r²SCAN+rVV10 predicts that the band of the Si-O stretch of OH bonded to Si (mixed with the motion of the slab's own bonds; the higher in wavenumber of 2 such; 2 modes per cell) at the reacting site after the step O-SiMe3* + ZrCl4 → O-ZrCl3* + SiMe3Cl (earlier: SiMe3(NMe2) binds at O-H and loses NMe2 as HNMe2) on SiO2(101) (α-cristobalite, 4.9 single silanols/nm²) (1.6 nm² supercell) (remark: not checked against measurements; the product may have lower forms) has a surface-normal component of the infrared intensity per cell of 1.2 km/mol. PBEsol on r²SCAN geometries predicts that iridium diffusing by the vacancy mechanism in HfB2 (hafnium diboride) (P6/mmm, #191) (substituting for Hf, as a complex with a vacant Hf site) (remark: not checked against measurements; may not be converged with the cell's size) has a binding energy of the solute–vacancy pair (positive values mean binding) of 0.68 eV. r²SCAN+rVV10 gives AP-stacked bilayer CaI2 along the sliding path from AbC AcB to AbC BaC (stacking sequence read from the bottom up, capital letters denote anions) a lattice constant set equal to that of the freestanding monolayer of 4.478 angstrom. r²SCAN on r²SCAN+rVV10 geometries gives a free-standing (011) film of 16 cation layers cut from polar orthorhombic (Pca21) Hf0.5Zr0.5O2 (polar axis c, Hf and Zr in alternate planes, bare) (remark: not checked against measurements) a ΔE_bulk of the parent phase relative to the m-phase (P21/c) of 54.6 meV per cation. r²SCAN on r²SCAN+rVV10 geometries gives a surface In atom (bonded to 5 O, and to Cl of the adsorbate; 1.1 Å below the adsorbate-free surface's top heavy atom; one of 3 alike) beside reacted ZrCl4 (split into Cl3Zr (on In and O) and Cl (on In)) on In2O3(111) (bixbyite, clean surface) (coverage 0.56 × 10¹⁴ cm⁻²) (remark: other products may be lower) a ground-state Bader charge of In of 1.88 e, a final-state partial charge on In from Bader analysis, including the charge of the core hole of 2.31 e and a max–min spread in initial-state In 3d5/2 chemical shifts among like atoms of 0.19 eV. HISS gives an O vacancy near the interface of amorphous SiO2 on monolayer MoS2 (5.1 Å into the amorphous SiO2 from interface 1, at a site bonded to 2 Si, Fermi level at the VBM of monolayer MoS2, against O2 molecules) (remark: one site in one model; not converged with the cell's size; not checked against measurements) a formation energy of the defect with charge q = +2 of 4.88 eV. DFT-r2SCAN gives an O atom (bonded to 1 Ga and 3 Zn; 2.89 Å from the defect) at interstitial H (charge +1; as a hydroxyl; nearest metals Zn at 2.3 Å, Zn at 2.4 Å, Ga at 2.5 Å, Zn at 2.5 Å and Zn at 2.5 Å) in amorphous Ga-Zn-O with Ga:Zn = 1:2 (remark: not checked against measurements; a learned potential made the glass; without the cell's charged background, about 0.2 eV higher per unit of positive charge; with the core hole its sign may differ) an initial-state O 1s binding energy relative to the average for oxygen in the defect-free film of 0.98 eV and an initial-state O 1s core-level binding energy shift relative to the same atom in the defect-free structure of 0.21 eV. r²SCAN + T-matrix and Boltzmann transport predicts that tantalum replacing gallium (Ta_Ga) in zinc-blende gallium monoarsenide (F-43m, #216) (1 × 10²⁰ cm⁻³ defects in the +1 charge state, 1 unpaired electron each, excluding scattering by free carriers) (remark: this method missed its lab check on dopants that give free carriers; the defect's scattering is probably a little low; leaves out scattering by the defect's spin or reorientation; the force constants are rough; sensitive to a small gap between the defect's levels) has an average phonon-defect scattering rate at 0.5 THz of 0.19 ns⁻¹, an average phonon-defect scattering rate at 1 THz of 5.7 ns⁻¹, an average phonon-defect scattering rate at 1.5 THz of 80 ns⁻¹, an average phonon-defect scattering rate at 2 THz of 110 ns⁻¹, an average phonon-defect scattering rate at 3 THz of 53 ns⁻¹ and an average phonon-defect scattering rate at 4 THz of 24 ns⁻¹.